DFT results

crystal	space group	system	functional	remark	result
gas-phase CH3CH2I activation by Pt(CH3)2(CO)2 through oxidative addition to yield Pt(C2H5)(CH3)2I(CO)2	-	-	r²SCAN-D4//ωB97X-D3(BJ)	the same calculation in ωB97M-V missed its lab check on activation energies; backside and radical paths weren't searched	activation enthalpy at 298 K relative to the separated reactants on the singlet surface 179.7 kJ/mol
the gas-phase ion-pair formation e⁻ + MnCp(CO)2(CNMe) → MnCp(CO)(CNMe)⁻ + CO⁺ + e⁻	-	CNMe: methyl isocyanide	r²SCAN-D4//ωB97X-D3(BJ)	not checked against measurements; the double hybrid and the other functionals disagree	thermodynamic threshold energy at 0 K 14.88 eV
Si (silicon)	-	Al-Te pair (Al_Si–Te_Si), charge 0, spin 1/2, about C3v symmetry, nucleus: Al with 3 Si at 2.40 Å and 1 Te at 2.69 Å, part of the defect, 4.27 Å from the atom with the most spin	DD-PBE0 on HSE06 geometries	the cell is far too small for this state; the isotropic part lacks core polarization	isotropic ²⁷Al HFCC 6.54 MHz; ²⁷Al anisotropic hyperfine constant b (A∥ = a + 2b) 1.34 MHz
B at a subsurface interstitial site of Sc-terminated ScSi(010)	-	lattice axes ordered c < a < b, 1.7 B/nm², most favourable site in the 2.15–4.3 Å subsurface region	rev-vdW-DF2	-	B height above the topmost atoms of the clean surface -3.29 Å; nearest B–Si separation 2.10 Å; nearest B–Sc separation 2.26 Å; B Bader charge -1.59 e
aminated monoclinic HfO2(001), with 3.8 bridging NH2 and 3.8 bridging OH per nm²	-	surface Hf atom (bonded to 5 O and N, and to Cl of the adsorbate; 1.3 Å below the adsorbate-free surface's top heavy atom) beside intact adsorbed Cl2, coverage 0.95 per nm²	r²SCAN+rVV10	the surface is metastable, as it has a lower form; at best metastable, as a reacted form is lower; a bond of the surface opens	minimum Hf–O bond length 1.99 Å; d_max(Hf–O) 2.23 Å; Hf–N bond length 2.26 Å; d(Hf–Cl_ads) 2.70 Å
tantalum on Al sites in the RuAl(110) / Ti-terminated TiN(111) coincidence interface	-	most open Al site, solute density 1/1.64 nm⁻², coincidence cell 13:21, twist 11.3°, ε(TiN) = 1.7%, -1.2%	r2SCAN	not checked against measurements; an idealized interface, with no sites tried inside the TiN	energy of the segregated solute minus that of the solute on a substitutional site in bulk RuAl 0.67 eV
AlN (aluminum nitride)	-	interstitial Ni atom, uncharged	r²SCAN + T-matrix	not checked against measurements	lowest phonon resonance frequency (sharp or broad resonance) in the scattering phase shifts 4.7 THz
bimolecular gas-phase abstraction step Br + Al(CH3)2Cl → Al(CH2)(CH3)Cl + HBr	-	-	PBE0-D3(BJ)//ωB97X-D3(BJ)	the same calculation in ωB97M-V missed its lab check on activation energies; the saddle lies below the separated products	ΔH‡ (298 K, doublet path, vs. separated reactants) 19.1 kJ/mol
GaN (gallium(III) nitride)	-	Cd-Cd pair (Cd_Ga–Cd_Ga), charge state +1, total spin 3/2, approximate point group C1	HSE06	-	spin population summed over all Cd atoms 0.13 electrons; spin population summed over all Ga atoms -0.08 electrons; spin population summed over all N atoms 2.95 electrons
TaAs (tantalum arsenide)	I41md, #109	freestanding 2.34-nm-thick (001)-oriented thin film, asymmetric slab of 16 atomic layers, Ta-terminated top surface	r2SCAN	this method missed its lab check on elements' work functions; the relaxation wasn't fully converged; magnetic here, unlike the bulk, perhaps spuriously	WF (avg. of top and bottom faces) 4.68 eV
product complex (PC) for the ligand exchange WO2Cl2(g) + SiH(CH3)3(g) → WH(O)2Cl(g) + SiCl(CH3)3(g)	-	multiplicity: singlet	ωB97X-D3(BJ)	-	Si-Cl bond distance (bond that forms during the reaction) 2.13 Å; Si-Cl Mayer bond order (bond formed by the reaction) 0.88
non-crystalline Ga-Zn oxide of metal composition Ga:Zn = 1:2	-	O atom (bonded to 3 Ga and 1 Zn; to 3 Ga without the defect; 3.60 Å from the defect) at interstitial H (charge -1; as a hydroxyl; nearest metals Ga at 2.3 Å, Zn at 2.4 Å, Zn at 2.6 Å, Zn at 2.7 Å and Zn at 3.0 Å)	r2SCAN	such values missed their lab check; a learned potential made the glass; metals trap two of the electrons, and in HSE06 such forms are almost never as stable as charge +1; includes a lasting rearrangement of the glass	C_Q (e²qQ/h) of ¹⁷O 3.84 MHz; EFG tensor asymmetry 0.55
ZnSe	F-43m	Zn vacancy at the Zn core of the 30° Shockley partial, Burgers vector 1/6⟨112⟩, line along ⟨110⟩, glide plane (111), core structure: glide set, unreconstructed, one defect per 16.0 Å of line	HSE06 on r²SCAN geometries	not checked against measurements	stable q (core site, EF − EV = Eg/2) -2 e; lowest-formation-energy charge state in the bulk crystal, EF at midgap -2 e; ε(+1/0) − E_VBM in the bulk 0.02 eV; ε(0/-1) − E_VBM in the bulk 0.30 eV; ε(-1/-2) − E_VBM in the bulk 0.59 eV
otherwise bare InSb(110)	-	reaction C2H5* → H* + C2H4(g) (β-hydride elimination; the group's β H atom goes to a surface Sb atom that is three or more bonds from its site) at two bonded surface atoms (In-C2H5 and bare Sb), periodic surface cell, 1.80 nm²	HSE06-D3(BJ)//r²SCAN+rVV10	not checked against measurements; its electronic state is in doubt; the initial surface has a lower form	reaction energy ΔEr to the isolated products 1.55 eV; reaction energy to infinitely separated products (best site among those sampled) 1.19 eV; E_rxn, adsorbed final state, no desorption 1.31 eV
amorphous mixed oxide of indium, gallium and zinc in the atomic proportions 5:1:6	-	In atom (bonded to 6 O; 3.28 Å from the defect) at an O vacancy with one H 2.7 Å away (charge -1; as H on metal; the missing O was bonded to 1 In, 1 Ga and 1 Zn; the metals nearest to the vacant site are Ga at 1.6 Å, Zn at 1.7 Å, In at 2.3 Å, Zn at 3.2 Å and Zn at 3.7 Å)	r2SCAN	such values missed their lab check, which had only other elements; a learned potential made the glass; it may ionize in a larger cell; metals trap two of the electrons, and in HSE06 such forms are almost never as stable as charge +1	¹¹⁵In NQCC (C_Q) 178 MHz; EFG tensor asymmetry 0.80
non-crystalline In-Ga oxide of metal composition In:Ga = 1:2	-	O atom (neighbours Ga at 1.94 Å (which has 5 O), In at 2.20 Å (6 O), In at 2.22 Å (5 O), In at 2.46 Å (5 O); 1.55 Å from the defect) at an O vacancy (charge 0; the missing O was bonded to 2 In and 1 Ga; nearest metals Ga at 1.6 Å, In at 1.7 Å, In at 2.7 Å, In at 2.9 Å and Ga at 3.4 Å), 1 eV broadening, energies calibrated against the measured ZnO peak	r²SCAN with a full core hole	such values missed their lab check; a learned potential made the glass	oxygen K-edge XAS onset (0.25 Mb cross-section threshold) 530.90 eV; centre of gravity of the oxygen K-edge X-ray absorption spectrum over 528–548 eV 538.63 eV; O K-edge XANES peak energy (peak 1 of 4) 531.7 eV; O K-edge NEXAFS peak energy (2nd peak out of 4) 533.7 eV; O K-edge XANES peak position (peak 3 of 4) 539.3 eV; energy of the 4th of 4 peaks in the oxygen K-edge X-ray absorption spectrum 545.8 eV